First-principles data

GeAsSe (C2/m, #12)
functional: r2SCAN+D3(BJ)
average nearest-neighbor distance around As (CN = 3): 2.477 angstrom